{"formula": "the aqueous equilibrium [Ni(H2O)6]²⁺ + H2PO4⁻ ⇌ [Ni(H2PO4)(H2O)5]⁺ + H2O", "case": "ligand, in any protonation state: phosphate", "xc": "ωB97M-V/SMD//B3LYP-D4 with no outer waters", "remark": "this method missed its lab check; the method's mean absolute error on like measurements is 8.1 log units", "lg K for complex formation at 25 °C": 6.1, "Δ_rG° at 25 °C [kJ/mol]": -35.0}